First-principles data

Formula & Case & Theory & Remark & Nuclear quadrupole interaction constant C_Q(¹¹⁵In) [MHz] \\
\hline
low-density amorphous InGaZnO$_{4}$ (5.24 g/cm³) & In atom (bonded to 5 O at 2.10 to 2.19 Å), pristine, quenched model 5 & LAK on r²SCAN geometries & such values missed their lab check, which had only other elements; a learned potential made the glass & -145 \\